- 4H-SiC (space group P63mc), Be on Si's site next to S on C's site, 4H polytype, charge +1, spin 1/2, on the hexagonal site of Si and the quasi-cubic site of C, about C1 symmetry, nucleus: Si with 4 C at 1.87 to 1.89 Å, 1.87 Å from the atom with the most spin, the higher in isotropic coupling's size of 2 such: hybrid DFT (HSE06) (remark: the isotropic part lacks core polarization) Si-29 contact hyperfine constant 25.8 MHz, b(²⁹Si) (A∥ = a + 2b) -0.79 MHz
- Si, Ag_Si center, charge +1, spin 1, about Cs symmetry, nucleus: Si with 4 Si at 2.34 to 2.38 Å, 6.09 Å from the atom with the most spin: PBEsol on HSE06 geometries (remark: the ground state is unsure; the isotropic part lacks core polarization) Si-29 contact hyperfine constant -2.98 MHz, b(²⁹Si) (A∥ = a + 2b) -1.38 MHz
- monoclinic HfO₂ (space group P2₁/c, #14), nearest-neighbor W_Hf–Si_Hf pair, charge -2, spin 1, about C1 symmetry, nucleus: Si with 3 O at 1.67 to 1.70 Å, part of the defect, 3.66 Å from the atom with the most spin: r²SCAN on HSE06 geometries (remark: may be spin-contaminated; the isotropic part lacks core polarization) Si-29 contact hyperfine constant 803 MHz, b(²⁹Si) (A∥ = a + 2b) 29.8 MHz
- β-Si3N4 (space group P63/m), C on N's site next to Si on N's site, charge -1, spin 1/2, on the N site with 3 Si at a mean 1.73 Å and the N site with 3 Si at a mean 1.73 Å, about C1 symmetry, nucleus: Si with 1 C at 1.95 Å and 3 Si at 2.11 to 2.19 Å, part of the defect, 2.11 Å from the atom with the most spin: DD-PBE0 on HSE06 geometries (remark: this charge is never the stable one; the isotropic part lacks core polarization) Si-29 contact hyperfine constant -46.8 MHz, b(²⁹Si) (A∥ = a + 2b) -8.84 MHz
- monoclinic ZrO₂ (space group P2₁/c, #14), nearest-neighbor Si_Zr–C_O pair, charge +3, spin 1/2, on the O site with 3 Zr at a mean 2.09 Å, about C1 symmetry, nucleus: Si with 4 O at 1.71 to 1.84 Å and 1 C at 1.85 Å, part of the defect, 1.85 Å from the atom with the most spin: r²SCAN on HSE06 geometries (remark: the isotropic part lacks core polarization) Si-29 contact hyperfine constant -50.5 MHz, b(²⁹Si) (A∥ = a + 2b) -5.36 MHz
- hexagonal La₂O₃, nearest-neighbor Si_La–N_O pair, charge +3, spin 1/2, on the O site with 4 La at a mean 2.39 Å, about C1 symmetry, nucleus: Si with 3 O at 1.63 to 1.64 Å and 1 N at 1.82 Å, part of the defect, 1.82 Å from the atom with the most spin: PBEsol on HSE06 geometries (remark: the isotropic part lacks core polarization) Si-29 contact hyperfine constant 21.3 MHz, b(²⁹Si) (A∥ = a + 2b) -1.07 MHz
- bixbyite In₂O₃ (space group Ia3̄, #206), nearest-neighbor Si_In–Mo_In pair, charge +2, spin 1, on the In site with 6 O at a mean 2.19 Å and the In site with 6 O at a mean 2.19 Å, about C1 symmetry, nucleus: Si with 4 O at 1.68 to 1.70 Å, part of the defect, 3.38 Å from the atom with the most spin: hybrid DFT (HSE06) (remark: the isotropic part lacks core polarization) Si-29 contact hyperfine constant -2.33 MHz, b(²⁹Si) (A∥ = a + 2b) -0.43 MHz
- alpha-quartz SiO₂ (space group P3₂21, #154), nearest-neighbor S_O–Ge_Si pair, charge +1, spin 1/2, about C1 symmetry, nucleus: Si with 3 O at 1.58 to 1.59 Å and 1 S at 2.18 Å, 2.18 Å from the atom with the most spin: PBEsol on HSE06 geometries (remark: the isotropic part lacks core polarization) Si-29 contact hyperfine constant 17.9 MHz, b(²⁹Si) (A∥ = a + 2b) 0.38 MHz
- zinc-blende Si₀.₅Ge₀.₅ (space group F4̄3m, #216), nearest-neighbor Sb_Si–P_Ge pair, an ordered alloy, charge +1, spin 1/2, about C3v symmetry, nucleus: Si with 4 Ge at 2.40 Å, 5.83 Å from the atom with the most spin, mean of 3 alike: hybrid DFT (HSE06) (remark: the isotropic part lacks core polarization) Si-29 contact hyperfine constant -23.4 MHz, b(²⁹Si) (A∥ = a + 2b) -1.10 MHz
- ordered Hf₀.₅Zr₀.₅O₂ (space group Pc, #7), nearest-neighbor Si_Hf–C_O pair, polar orthorhombic phase, Hf and Zr in alternate (001) planes, charge +1, spin 1/2, on the O site with 2 Hf and 1 Zr at a mean 2.11 Å, about C1 symmetry, nucleus: Si with 3 O at 1.65 to 1.70 Å and 1 C at 1.85 Å, part of the defect, 1.85 Å from the atom with the most spin: PBEsol on HSE06 geometries (remark: the isotropic part lacks core polarization) Si-29 contact hyperfine constant 38.4 MHz, b(²⁹Si) (A∥ = a + 2b) -3.10 MHz
- Si₂N₂O (space group Cmc2₁, #36), Ni_Si center, charge +1, spin 5/2, about C1 symmetry, nucleus: Si with 1 O at 1.61 Å and 3 N at 1.71 to 1.75 Å, 3.04 Å from the atom with the most spin, mean of 2 alike: PBEsol on HSE06 geometries (remark: the isotropic part lacks core polarization) Si-29 contact hyperfine constant 2.23 MHz, b(²⁹Si) (A∥ = a + 2b) -0.37 MHz